Crystal  Space group  Case  Method  Result
NdBiOS2  P4/nmm  -  BSE on r2SCAN  O K-edge XLD 0.88 Mb; BSE core-exciton binding energy of the first O K-edge peak -2.1 eV
orthorhombic BMoRe2  Cmcm, No. 63  spin-orbit: if heavy  the Boltzmann equation for a metal (on r2SCAN's electron-phonon coupling, with PBEsol's spin-orbit correction)  phonon contribution to the electrical resistivity at 300 K at the r2SCAN level, with any spin-orbit coupling (SOC) correction included 39.91 μΩ-cm; ρph(300 K) along the best-conducting direction (r2SCAN, SOC-corrected where applicable) 29.02 μΩ-cm; maximum-to-minimum directional resistivity ratio from r2SCAN with any spin-orbit coupling correction 1.77; electronic mean free path ℓ at T = 300 K from r²SCAN, with any spin–orbit coupling correction included 4.2 nm; electron Drude lifetime τD at T = 300 K from r2SCAN, with spin–orbit correction if any 8.9 fs; ρ(300 K) for 8 nm × 8 nm wire (r2SCAN, SOC-corrected where applicable) 41.0 μΩ-cm